L12 ZrRh3 by rVV10 => formation energy -0.69 eV atom⁻¹
rhombohedral B4C by vdW-DF-cx => formation energy -0.04 eV atom⁻¹; vs experiment: formation enthalpy = -71 kJ/mol (298 K)